Within r²SCAN, the (110) ZnNi2Ge surface (No. 225) (without spin polarization) is found to have an E_surf of 1.15 J m⁻².
the (110) Sn2Rh surface (No. 140) was studied in r²SCAN, where its E_surf equals 0.82 J m⁻².